Simulation summary

The (10-11) surface of Sn4P3 in R-3m (ending in P over Sn, Sn, P and Sn) was studied in r2SCAN, where its vacuum work function equals 4.61 eV.